1. In2PAs [R-3m]: PBEsol energy of formation -0.07 eV per atom
2. SrPb2Se3 [Immm]: PET-OMAD-S (machine-learned potential) energy of formation -1.04 eV per atom
3. Hf3Sn [Pm-3m]: LDA energy of formation -0.32 eV per atom
4. V6RuCo [Pm-3]: vdW-DF-C09 (remark: doubtful: it includes the strain energy of another functional's geometry) energy of formation -0.24 eV per atom
5. BiNbO4 [C2/c]: AM05 (remark: doubtful: it includes the strain energy of another functional's geometry) energy of formation -2.09 eV per atom
6. Ta5Si2C7 [R3m]: rev-vdW-DF2 energy of formation 0.66 eV per atom
7. BaCaZr2O6 [Amm2]: PBEsol energy of formation -3.35 eV per atom
8. Nb4ZrC3 [P63/mmc]: PBEsol energy of formation -0.54 eV per atom
9. MoRu [R-3m]: PET-OMat-S (machine-learned potential) energy of formation 0.13 eV per atom
10. Sr8Te3SeH8 [C2/m]: N12 (remark: doubtful: it includes the strain energy of another functional's geometry) energy of formation -0.85 eV per atom
11. Co4PtNi [Pmm2]: PBEsol energy of formation -0.01 eV per atom
12. WOBr2I2 [P1]: rev-vdW-DF2 energy of formation -1.04 eV per atom